1. Mn₂Zr₂CGe₂ in I4/mmm, neutral C-site vacancy, 35-atom cell: DFT-PBEsol electronic density of states near the Fermi level (within about 0.4 eV) 0.701 states/eV per atom, spin polarization ratio near the Fermi energy -2.81 %, cell spin magnetic moment 12.49 μ_B, maximum local spin moment 1.382 μ_B
2. hafnium titanium niobium nitride HfTi₄NbN₆ in P3m1, neutral Hf-on-Ti antisite defect (site 1 of 4), 48-atom cell: rev-vdW-DF2 electronic density of states near the Fermi level (within about 0.4 eV) 0.420 states/eV per atom
3. LaCuIn₃ intermetallic in Fmm2: vdW-DF-cx electronic density of states near the Fermi level (within about 0.4 eV) 0.356 states/eV per atom
4. Si4Sn3Ge in P-43m, C substituting for Ge, 1 in 4: revTPSS electronic density of states near the Fermi level (within about 0.4 eV) 0.077 states/eV per atom
5. niobium nickel boride NbNiB in P6̄2m, Ti replacing Nb, 1 in 9: DFT-PBEsol (remark: doubtful: the average over energy may be far from the value at the Fermi level itself, and can even change the other way) electronic density of states near the Fermi level (within about 0.4 eV) 0.632 states/eV per atom
6. Pd₃Ag₂Sn intermetallic in C2/m, Pt replacing Pd (next to 6 Ag, 4 Pd and 2 Sn), 1 in 18: BEEF-vdW electronic density of states near the Fermi level (within about 0.4 eV) 0.295 states/eV per atom
7. Ba₅Sr₅Mg₂ intermetallic in C2/m, neutral Ba-site vacancy (next to 4 Ba and 8 Sr), 36-atom cell: DFT-HSE06 electronic density of states near the Fermi level (within about 0.4 eV) 1.156 states/eV per atom
8. FePtNi intermetallic in P4mm, neutral Fe-on-Pt antisite defect (next to 5 Ni and 8 Pt), 24-atom cell: DFT-r2SCAN electronic density of states near the Fermi level (within about 0.4 eV) 0.811 states/eV per atom, spin polarization ratio near the Fermi energy -63.05 %, cell spin magnetic moment 35.31 μ_B, maximum local spin moment 3.405 μ_B